First-principles data

* In2GaAlSe6 (indium gallium aluminum selenide) in R3, #146: PBEsol+D3(BJ) (remark: doubtful: it includes the strain energy of another functional's geometry) E_form -0.52 eV per atom
* CsKHCl in P4mm, +1.2% uniaxial strain along [001]: optB88-vdW calculated band gap 2.89 eV
* RhCo4 in R-3m, +1.5% uniaxial strain along [0001]: GGA-PBEsol average Poisson strain -0.316 %
* intermetallic NiFe in P4/mmm, #123, [001], [110] shear strain component = +6.75%: GGA-PBE mean nearest-neighbour (NN) spacing 2.452 angstrom, min. Ni–1NN distance 2.443 angstrom, distance from Ni to its farthest first-shell neighbor 2.594 angstrom